Calculated properties

- elemental silicon, interstitial Re atom, charge 0, spin 1/2, about D2 symmetry, nucleus: Si with 4 Si at 2.35 to 2.36 Å, 4.5 Å from the atom with the most spin, mean of 4 alike, the higher in isotropic coupling's size of 2 such: HSE06 (remark: sensitive to the k-mesh; the isotropic part lacks core polarization) principal ²⁹Si hyperfine value (smallest in size) -22.9 MHz, principal ²⁹Si hyperfine value (middle in size) -23.5 MHz, principal ²⁹Si hyperfine value (largest in size) -25.3 MHz
- 4H-carborundum, complex of an interstitial H atom and Cl at the C position, 4H polytype, charge +1, spin 1/2, on the quasi-cubic site of C, about C1 symmetry, nucleus: Si with 4 C at 1.88 to 1.89 Å, 4.88 Å from the atom with the most spin: HSE06 (remark: the isotropic part lacks core polarization) principal ²⁹Si hyperfine value (smallest in size) -32.0 MHz, principal ²⁹Si hyperfine value (middle in size) -32.2 MHz, principal ²⁹Si hyperfine value (largest in size) -35.6 MHz
- β-trisilicon tetranitride, Y at the Si position, charge 0, spin 1/2, about Cs symmetry, nucleus: Si with 4 N at 1.73 to 1.75 Å, 3.32 Å from the atom with the most spin, mean of 4 alike: HSE06 (remark: the isotropic part lacks core polarization) principal ²⁹Si hyperfine value (smallest in size) 3.23 MHz, principal ²⁹Si hyperfine value (middle in size) 4.67 MHz, principal ²⁹Si hyperfine value (largest in size) 4.85 MHz
- low quartz (silicon(IV) oxide), complex of an interstitial H atom and C at the Si position, charge 0, spin 1/2, about C1 symmetry, nucleus: Si with 4 O at 1.61 to 1.65 Å, 2.66 Å from the atom with the most spin: HSE06 (remark: this charge is never the stable one; the isotropic part lacks core polarization) principal ²⁹Si hyperfine value (smallest in size) -8.66 MHz, principal ²⁹Si hyperfine value (middle in size) -8.86 MHz, principal ²⁹Si hyperfine value (largest in size) -13.9 MHz